Simulation summary

Compound & Space group & System & Functional & Remark & Result \\
\hline
tetragonal Yb4Bi2O & I4/mmm, No. 139 & - & DFT (PBEsol) & - & hole effective mass (harmonic mean over directions) 0.123 mₑ \\
monoclinic Mo3WTe4Se4 & Pm, No. 6 & - & rev-vdW-DF2 & - & hole effective mass (harmonic mean over directions) 1.299 mₑ \\
rhombohedral CsSbS2 & R3m, No. 160 & - & MN15-L & - & hole effective mass (harmonic mean over directions) 1.563 mₑ \\
K2AlInSb2 & P21/m & 4 + 4 superlattice & hybrid DFT (HSE06) & - & hole effective mass (harmonic mean over directions) 0.467 mₑ \\
Rb2SrCaAsP & Pmm2 & 1 + 1 superlattice & SCAN & - & hole effective mass (harmonic mean over directions) 1.037 mₑ \\
CsRhS2 & R-3m & - & DFT (r2SCAN) & - & hole effective mass (harmonic mean over directions) 1.050 mₑ \\
trigonal SrInSnH & P3m1, No. 156 & - & TASK & - & hole effective mass (harmonic mean over directions) 0.103 mₑ \\
cubic PtGeTe & P213, No. 198 & - & DFT (PBEsol) & doubtful: the gap is so narrow that the bands may be inverted & hole effective mass (harmonic mean over directions) 0.190 mₑ \\
orthorhombic Li2MnBr2Cl2 & Pmm2, No. 25 & 2/2 SL & DFT (r2SCAN) & doubtful & hole effective mass (harmonic mean over directions) 2.118 mₑ \\
orthorhombic Cs2PdBiSb & Amm2, No. 38 & 1/1 SL & DFT (r2SCAN) & doubtful & hole effective mass (harmonic mean over directions) 1.253 mₑ \\
monoclinic bismuth orthoniobate & P2/c, No. 13 & - & DFT (r2SCAN) & - & hole effective mass (harmonic mean over directions) 0.891 mₑ \\
tetragonal Ga2SSe2 & I41md, No. 109 & - & DFT (PBEsol) & - & hole effective mass (harmonic mean over directions) 0.382 mₑ; median photon energy of the optical transitions 5.251 eV \\